First-principles data

compound	case	functional	remark	forward activation energy [eV]	activation energy for the reverse reaction, Ea,r [eV]	reaction energy (negative = exothermic) [eV]
vacant O site near the interface of SiO2 on 4H-SiC (0001) and (000-1)	3.5 Å into the amorphous SiO2 from interface 1, the Si face, (0001), of 4H-SiC against SiO2, total charge 0, reaction: Si-Si + H2 → Si-H + H-Si	HISS	one path at one site in one model; not checked against measurements	1.99	3.37	-1.38
regular Si-Si bond near the SiO2/Si(001) interface	0.2 Å into the amorphous SiO2 from interface 2, total charge 0, reaction: Si-Si + H2O → Si-OH + H-Si	r²SCAN	one path at one site in one model; the bonds that change differ from those named; an end point may not be fully relaxed; not checked against measurements	2.25	1.89	0.37